Calculated properties

(100) Cd<sub>3</sub>SnSe<sub>4</sub> surface (I-42m), 15.6 Å thick by N12 => calculated minimum direct band gap 0.194 eV